Nb2Zr2TiN5 (space group R-3m)
functional: MACE-MPA-0 (machine-learned potential)
mean atomic volume: 11 Å³ per atom

TiWO5 (space group Pmn21), [010] axis strained uniaxially by +1%
functional: PET-OMAD-S (machine-learned potential)
mean atomic volume: 13 Å³ per atom

MgMnO3 (space group R-3)
functional: PBE+U
mean atomic volume: 10 Å³ per atom

LuScAlN3 (space group Imm2)
functional: PET-OMat-S+D3(BJ) (machine-learned potential)
mean atomic volume: 11 Å³ per atom